Computed values

1. orthorhombic Mn$_{2}$Fe$_{3}$ in No. 69, (001) facet, 9.9 Å film: PBEsol surface energy 3.0 J/m²
2. tetragonal PtAl in No. 123, (110) facet, 11.4 Å film: SevenNet-l3i5 (machine-learned potential) surface energy 1.0 J/m²
3. tetragonal NiW in No. 123, (110) facet, 11.2 Å film: PBEsol surface energy 3.1 J/m²
4. Ga5P2As3 in R3m, (11-20) surface, 3.9 Å film: PBEsol+D3 (remark: doubtful: it includes the strain energy of another functional's geometry) surface energy 0.8 J/m²
5. orthorhombic WMo$_{2}$ in No. 69, (100) facet, 7.8 Å film: r2SCAN+rVV10 (remark: doubtful: it includes the strain energy of another functional's geometry) surface energy 4.1 J/m²
6. hexagonal Ge$_{3}$C in No. 186, (11-20) facet, 5.5 Å film: PBE surface energy 0.6 J/m²
7. monoclinic InGa$_{5}$P$_{6}$ in No. 8, (010) facet, 11.7 Å film: r²SCAN (remark: doubtful: it includes the strain energy of another functional's geometry) surface energy 0.9 J/m²
8. hexagonal TiNb$_{2}$MoN$_{4}$ in No. 187, (11-20) facet, 7.3 Å film: r²SCAN (remark: doubtful: it includes the strain energy of another functional's geometry) surface energy 2.6 J/m²